At the r2SCAN+rVV10 level, orthorhombic copper monotelluride shows a ρ of 6.99 g/cm³, a cohesion energy of 3.39 eV/atom and an electronic density of states at the Fermi level N(EF) of 0.355 per eV per atom. In the lab, it shows a density of 7.1 g/cm³ (vulcanite, calculated from X-ray cell) and a cohesive energy of 578 kJ/mol (heats of formation).
At the DFT-r2SCAN level, trigonal Nb₂PH₂ (P3̄m1) shows a ρ of 6.36 g/cm³, an energy relative to competing phases of 196 meV per atom, a cohesion energy of 4.59 eV/atom and an electronic density of states at the Fermi level N(EF) of 0.56 per eV per atom.
According to r2SCAN+rVV10, rhombohedral potassium tin tribromide (KSnBr₃) (R3̄) has a ρ of 3.48 g/cm³ and a cohesion energy of 3.03 eV/atom.
According to DFT-r2SCAN, KTlSe (P4/nmm) has a ρ of 5.38 g/cm³, an energy relative to competing phases of 71 meV per atom and a cohesion energy of 2.65 eV/atom.
At the DFT-PBEsol level, orthorhombic Y₂NbRu₃ (Cmmm) shows a ρ of 8.94 g/cm³ and an electronic density of states at the Fermi level N(EF) of 0.33 per eV per atom.
At the DFT-r2SCAN level, MgSiS4 (C2/m) shows a ρ of 2.38 g/cm³, an energy relative to competing phases of 92 meV per atom and a cohesion energy of 3.90 eV/atom.
At the DFT-r2SCAN level, hexagonal Ba₂(NO₃)(OH)₃ (P6̄2m) shows a ρ of 4.05 g/cm³, an energy relative to competing phases of -10 meV per atom and a cohesion energy of 4.41 eV/atom.
According to r2SCAN+rVV10, Cs2CrF6 (I4/mmm) has a ρ of 4.17 g/cm³, an energy relative to competing phases of -43 meV per atom and a cohesion energy of 4.26 eV/atom.
At the DFT-r2SCAN level, rock-salt strontium telluride (Fm3̄m) shows a ρ of 4.74 g/cm³ and a cohesion energy of 4.07 eV/atom. Measurements on it find a density of 4.83 g/cm³ (rock-salt) and a cohesive energy of 660 kJ/mol (heats of formation).
At the DFT-r2SCAN level, tetragonal NaAlS₂ (I4̄m2) shows a ρ of 2.33 g/cm³ and a cohesion energy of 3.99 eV/atom.
At the DFT-PBE level, trigonal MgAg₅ (P3̄m1) shows a ρ of 8.58 g/cm³, an energy relative to competing phases of 77 meV per atom, a cohesion energy of 2.39 eV/atom and an electronic density of states at the Fermi level N(EF) of 0.28 per eV per atom.
At the DFT-r2SCAN level, rhombohedral YCd₂SbO₆ (R3) shows a ρ of 6.70 g/cm³, an energy relative to competing phases of 6 meV per atom and a cohesion energy of 4.67 eV/atom.
At the DFT-r2SCAN level, cubic HfTiRe₂ (Fm3̄m) shows a ρ of 15.38 g/cm³, a cohesion energy of 6.88 eV/atom and an electronic density of states at the Fermi level N(EF) of 0.68 per eV per atom.
At the r2SCAN+rVV10 level, monoclinic LiWO₃F (C2/m) shows a ρ of 5.71 g/cm³, an energy relative to competing phases of 59 meV per atom and a cohesion energy of 5.80 eV/atom.
At the DFT-r2SCAN level, Ca2O (R-3m) shows a ρ of 2.49 g/cm³, an energy relative to competing phases of 184 meV per atom and an electronic density of states at the Fermi level N(EF) of 0.16 per eV per atom.
According to DFT-r2SCAN, Zr₂PbC MAX phase has a ρ of 8.93 g/cm³, an energy relative to competing phases of -37 meV per atom, a cohesion energy of 6.25 eV/atom and an electronic density of states at the Fermi level N(EF) of 0.41 per eV per atom. In the lab, it shows a density of 9.2 g/cm³ (M2AX (211 MAX phase), theoretical density from lattice parameters).
At the DFT-r2SCAN level, NaAl(SO4)2 (C2/m) shows a ρ of 2.88 g/cm³, an energy relative to competing phases of -5 meV per atom and a cohesion energy of 4.79 eV/atom. Measurements on it find a density of 2.85 g/cm³ (monoclinic).
According to DFT-r2SCAN, rhombohedral Mo₃Re (R3̄m) has a ρ of 12.77 g/cm³, an energy relative to competing phases of 29 meV per atom, a cohesion energy of 6.09 eV/atom and an electronic density of states at the Fermi level N(EF) of 0.83 per eV per atom.
At the DFT-r2SCAN level, hexagonal Th₄Si₃Te₂ (P6̄m2) shows a ρ of 8.57 g/cm³, an energy relative to competing phases of 65 meV per atom, a cohesion energy of 5.70 eV/atom and an electronic density of states at the Fermi level N(EF) of 0.62 per eV per atom.
At the r2SCAN+rVV10 level, tetragonal Cs₂BaH₄ (P4₂/ncm) shows a ρ of 3.31 g/cm³, an energy relative to competing phases of 80 meV per atom and a cohesion energy of 2.25 eV/atom.
According to r2SCAN+D4, orthorhombic YCuOS (Cmme) has a ρ of 5.20 g/cm³.
At the DFT-r2SCAN level, hexagonal NaCu₅S₃ (P6₃22) shows a ρ of 5.01 g/cm³, an energy relative to competing phases of -15 meV per atom, a cohesion energy of 3.71 eV/atom and an electronic density of states at the Fermi level N(EF) of 0.06 per eV per atom.
At the r2SCAN+rVV10 level, orthorhombic BaPdTlBi (Cmcm) shows a ρ of 9.06 g/cm³, a cohesion energy of 3.54 eV/atom and an electronic density of states at the Fermi level N(EF) of 0.523 per eV per atom.
At the DFT-PBEsol level, rhombohedral Sr₂LaN₂ (R3̄m) shows a ρ of 4.69 g/cm³ and an electronic density of states at the Fermi level N(EF) of 0.20 per eV per atom.
According to r2SCAN+rVV10, GeICl (Pnma) has a ρ of 4.31 g/cm³, an energy relative to competing phases of 17 meV per atom and a cohesion energy of 2.89 eV/atom.
According to DFT-r2SCAN, KAl(CN2)2 (I41/acd) has a ρ of 2.09 g/cm³, an energy relative to competing phases of -16 meV per atom and a cohesion energy of 5.47 eV/atom.
According to DFT-r2SCAN, hexagonal Zn₄In₂O₇ (P6₃/mmc) has a ρ of 6.11 g/cm³, an energy relative to competing phases of 79 meV per atom and a cohesion energy of 3.99 eV/atom.
According to r2SCAN+rVV10, Ta3SeI4Br3 (P3m1) has a ρ of 7.16 g/cm³, an energy relative to competing phases of -6 meV per atom and a cohesion energy of 4.27 eV/atom.
According to r2SCAN+rVV10, monoclinic RbScSn₂O₆ (C2/m) has a ρ of 5.16 g/cm³ and a cohesion energy of 5.32 eV/atom.
At the r2SCAN+rVV10 level, K2Pd3Te4 (R-3m) shows a ρ of 5.35 g/cm³, an energy relative to competing phases of 28 meV per atom and a cohesion energy of 3.45 eV/atom.
At the DFT-r2SCAN level, cubic BaIrSi (P2₁3) shows a ρ of 8.11 g/cm³, an energy relative to competing phases of 90 meV per atom, a cohesion energy of 5.36 eV/atom and an electronic density of states at the Fermi level N(EF) of 0.70 per eV per atom.
At the r2SCAN+rVV10 level, trigonal Nd₂CBr₂ (P3̄m1) shows a ρ of 5.80 g/cm³ and an energy relative to competing phases of 75 meV per atom.